Calculated properties

PBEsol+DMFT run on hcp Ni, sheared by +4.5% between the [1-100] and [11-20] axes finished: largest lasting moment of a d shell in the paramagnet = 0.333 μB, largest instantaneous moment of a d shell = 1.041 μB, mass enhancement of the quasiparticles = 2.321
DFT-LDA run on K2MgGeS4 (I-42m) finished: theoretical band gap = 2.81 eV
r²SCAN run on MgNaSb (P4/nmm, tetragonal) finished: mean lattice thermal conductivity at 300 K = 2.370 W/(m K), lattice thermal conductivity across the c axis at 300 K = 2.868 W/(m K), lattice thermal conductivity along the c axis at 300 K = 1.375 W/(m K), mean lattice thermal conductivity at 300 K with a single isotope of each element = 2.434 W/(m K)
r2SCAN+D3(BJ) run on Br5CsMgRb2 (Immm, orthorhombic) finished: energy of formation = -2.09 eV/atom
r²SCAN run on Ga2NSc6 (Fm-3m, cubic), +0.5% biaxial strain parallel to (001) finished: phonon-limited resistivity at 300 K = 76.2 μΩ cm
HSE run on AgCuGa2Se4 (I-4), at 4 GPa finished: theoretical smallest direct gap = 1.525 eV
M06-HF run on ordered Sc0.25Al0.75N (Amm2, orthorhombic), +2% biaxial strain parallel to (010) finished: theoretical smallest direct gap = 9.648 eV
DFT-LDA run on AgCuHgS4Sn (I-4, tetragonal), +2.25% biaxial strain parallel to (001) finished: volume = 21.9 Å³/atom
GGA-PBEsol run on Au3NbW2 (P4/mmm, tetragonal) finished: energy of formation = 0.22 eV/atom
PBEsol+D3 run on wurtzite AlAs (P6_3mc, hexagonal) (remark: doubtful: the k-points may have missed a band edge, or a crossing of bands) finished: theoretical band gap = 1.69 eV; vs experimental value: AlAs (cubic, F-43m): band gap = 2.16 eV (indirect)
MS1 run on BCdCl2CsO3Zn (R3, rhombohedral) finished: mean electron mass = 0.56 m_e
WC run on Ge4SiSn7 (P3m1, trigonal) finished: density of states within about 0.4 eV of the Fermi level = 0.121 states/eV per atom
HSE03 run on Fe2InSc (Fm-3m, cubic) finished: theoretical band gap = 0.00 eV
SCAN run on AlCa3Cd2 (P4/mmm, tetragonal), at the lattice parameters of Ca3Mg2Al finished: density of states within about 0.2 eV of the Fermi level = 0.554 states/eV per atom
GGA-PBEsol run on Sn2V5Zr (P-4m2, tetragonal) finished: energy of formation = -0.08 eV/atom
GGA-PBEsol run on Cu2Ni (Cmcm, orthorhombic) (remark: doubtful: the average over energy may be far from the value at the Fermi level itself, and can even change the other way) finished: density of states within about 0.4 eV of the Fermi level = 0.801 states/eV per atom